{"compound": "Al1 As2 B5 N4", "space_group": "Cm, No. 8", "system": "on the lattice of AlB5N4P2", "method": "GGA-PBEsol", "avg. NN distance rNN [angstrom]": 1.523, "avg. 1NN shell distance (As site) [angstrom]": 1.961}
{"compound": "GeS", "system": "sheet, +1.5% uniaxial strain along a shortest lattice vector, other dimensions held", "method": "GGA-PBE", "avg. NN distance rNN [angstrom]": 2.419, "vertical height h between the lowest and highest atoms [angstrom]": 2.556, "shortest S–X distance (X in the first shell) [angstrom]": 2.419, "maximum distance from S to its first-shell neighbors [angstrom]": 2.477}
{"compound": "C1 Hf1 N1 Ti1", "space_group": "P4/mmm, No. 123", "system": "-2.4% biaxial strain in the (100) plane, other dimensions held", "method": "r2SCAN meta-GGA", "avg. NN distance rNN [angstrom]": 2.144, "shortest Hf–X distance (X in the first shell) [angstrom]": 2.144, "maximum distance from Hf to its first-shell neighbors [angstrom]": 2.217}
{"compound": "Ca2Bi", "space_group": "I4/mmm", "system": "on the lattice of Sr2Bi", "method": "GGA-PBEsol", "avg. NN distance rNN [angstrom]": 3.448, "avg. 1NN shell distance (Ca site) [angstrom]": 3.548}
{"compound": "N4 Nb1 O4 Ta3", "space_group": "Cm, No. 8", "system": "-3% biaxial strain in the (100) plane, other dimensions held", "method": "r2SCAN meta-GGA", "avg. NN distance rNN [angstrom]": 1.911, "shortest Nb–X distance (X in the first shell) [angstrom]": 1.882, "maximum distance from Nb to its first-shell neighbors [angstrom]": 2.218}
{"compound": "ordered Ge₀.₁₂₅Si₀.₈₇₅", "space_group": "Amm2, No. 38", "system": "on the lattice of SnSi7", "method": "r2SCAN meta-GGA", "avg. NN distance rNN [angstrom]": 2.408, "⟨d⟩ from the Ge site to its 4 NNs [angstrom]": 2.439}
{"compound": "Hf1 Mo1 N2", "space_group": "P-6m2, No. 187", "system": "-3% uniaxial strain along [1-100], other dimensions held", "method": "GGA-PBE", "avg. NN distance rNN [angstrom]": 2.177, "shortest N–X distance (X in the first shell) [angstrom]": 2.142, "maximum distance from N to its first-shell neighbors [angstrom]": 2.304}
{"compound": "Au1 Co1 Fe1 Pd1", "space_group": "Pmmm, No. 47", "system": "+3% shear strain between [001] and [100]", "method": "GGA-PBEsol", "avg. NN distance rNN [angstrom]": 2.627, "shortest Co–X distance (X in the first shell) [angstrom]": 2.627, "maximum distance from Co to its first-shell neighbors [angstrom]": 2.707}
{"compound": "Al4 Ni3", "space_group": "C2/m, No. 12", "system": "+1.5% shear strain between [001] and [010]", "method": "GGA-PBEsol", "avg. NN distance rNN [angstrom]": 2.390, "shortest Al–X distance (X in the first shell) [angstrom]": 2.375, "maximum distance from Al to its first-shell neighbors [angstrom]": 2.494}
{"compound": "ordered Sn₀.₂₅Ge₀.₇₅O₂", "space_group": "Cmmm, No. 65", "system": "+2.4% uniaxial strain along [010], other dimensions held", "method": "GGA-PBEsol", "avg. NN distance rNN [angstrom]": 1.916, "shortest Ge–X distance (X in the first shell) [angstrom]": 1.882, "maximum distance from Ge to its first-shell neighbors [angstrom]": 2.021}
{"compound": "NbWTe4", "space_group": "P-6m2", "system": "-3% biaxial strain in the (0001) plane, other dimensions held", "method": "rev-vdW-DF2", "avg. NN distance rNN [angstrom]": 2.758, "shortest W–X distance (X in the first shell) [angstrom]": 2.735, "maximum distance from W to its first-shell neighbors [angstrom]": 2.735}
{"compound": "Ge2 O8 Si1 Sn1", "space_group": "Pm, No. 6", "system": "-4.5% uniaxial strain along [010], other dimensions held", "method": "GGA-PBEsol", "avg. NN distance rNN [angstrom]": 1.834, "shortest Si–X distance (X in the first shell) [angstrom]": 1.762, "maximum distance from Si to its first-shell neighbors [angstrom]": 1.809}
{"compound": "Ba2 Hf1 Nb1 O6", "space_group": "P4/mmm, No. 123", "system": "+4.5% shear strain between [001] and [110]", "method": "GGA-PBEsol", "avg. NN distance rNN [angstrom]": 2.210, "shortest Nb–X distance (X in the first shell) [angstrom]": 2.034, "maximum distance from Nb to its first-shell neighbors [angstrom]": 2.059}
{"compound": "Co1 Ni2 Pt1 Si4", "space_group": "P2₁/m, No. 11", "system": "+1.6% biaxial strain in the (001) plane, other dimensions held", "method": "GGA-PBE", "avg. NN distance rNN [angstrom]": 2.332, "shortest Co–X distance (X in the first shell) [angstrom]": 2.314, "maximum distance from Co to its first-shell neighbors [angstrom]": 2.849}
{"compound": "O5 Ta1 V1", "space_group": "P2₁/m, No. 11", "system": "+3.38% shear strain between [010] and [001]", "method": "GGA-PBE", "avg. NN distance rNN [angstrom]": 1.794, "shortest O–X distance (X in the first shell) [angstrom]": 1.604, "maximum distance from O to its first-shell neighbors [angstrom]": 2.016}
{"compound": "As3 Mn4 Na4 P1", "space_group": "P4mm, No. 99", "system": "+1.6% biaxial strain in the (100) plane, other dimensions held", "method": "GGA-PBEsol", "avg. NN distance rNN [angstrom]": 2.644, "shortest Na–X distance (X in the first shell) [angstrom]": 3.040, "maximum distance from Na to its first-shell neighbors [angstrom]": 3.555}
{"compound": "SnGeN2", "space_group": "P-6m2", "system": "on the lattice of ZnGeN2", "method": "rev-vdW-DF2", "avg. NN distance rNN [angstrom]": 1.883, "⟨d⟩ from the Sn site to its 3 NNs [angstrom]": 1.883}
{"compound": "C2 Ga1 Nb1", "space_group": "P6₃mc, No. 186", "system": "+3% biaxial strain in the (11-20) plane, other dimensions held", "method": "GGA-PBEsol", "avg. NN distance rNN [angstrom]": 2.046, "shortest Ga–X distance (X in the first shell) [angstrom]": 2.100, "maximum distance from Ga to its first-shell neighbors [angstrom]": 2.176}
{"compound": "TiMoC2", "space_group": "R-3m", "system": "+2.4% uniaxial strain along [0001], other dimensions held", "method": "r2SCAN meta-GGA", "avg. NN distance rNN [angstrom]": 2.182, "shortest C–X distance (X in the first shell) [angstrom]": 2.178, "maximum distance from C to its first-shell neighbors [angstrom]": 2.196}
{"compound": "La2Cu2Ag", "space_group": "P4/mbm", "system": "on the lattice of La2Cu2In", "method": "GGA-PBE", "avg. NN distance rNN [angstrom]": 2.872, "⟨d⟩ from the Ag site to its 12 NNs [angstrom]": 3.401}
{"compound": "Ir1 Pd1", "space_group": "P-3m1, No. 164", "system": "on the lattice of NiPd", "method": "GGA-PBE", "avg. NN distance rNN [angstrom]": 2.637, "⟨d⟩ from the Ir site to its 12 NNs [angstrom]": 2.659}
{"compound": "In1 N4 Sc2 Y1", "space_group": "I-4m2, No. 119", "system": "+2.25% biaxial strain in the (001) plane, other dimensions held", "method": "GGA-PBEsol", "avg. NN distance rNN [angstrom]": 2.256, "shortest N–X distance (X in the first shell) [angstrom]": 2.208, "maximum distance from N to its first-shell neighbors [angstrom]": 2.413}
{"compound": "Hf1 S2 Se6 Sn3", "space_group": "P3m1, No. 156", "system": "+1.6% biaxial strain in the (0001) plane, other dimensions held", "method": "PBE+D3(BJ)", "avg. NN distance rNN [angstrom]": 2.686, "shortest Sn–X distance (X in the first shell) [angstrom]": 2.636, "maximum distance from Sn to its first-shell neighbors [angstrom]": 2.730}
{"compound": "Al2 Ga1 N4 Sc1", "space_group": "P3m1, No. 156", "system": "-1.5% biaxial strain in the (0001) plane, other dimensions held", "method": "GGA-PBEsol", "avg. NN distance rNN [angstrom]": 1.917, "shortest Sc–X distance (X in the first shell) [angstrom]": 1.991, "maximum distance from Sc to its first-shell neighbors [angstrom]": 2.125}